atomic F on the unpassivated (001) facet of m-ZrO2, θ = 0.93 nm⁻²
functional: r2SCAN+rVV10
remark: the surface is metastable, as it has a lower form; a bond of the surface opens
shortest bond from adsorbate F to surface Zr: 2.03 Å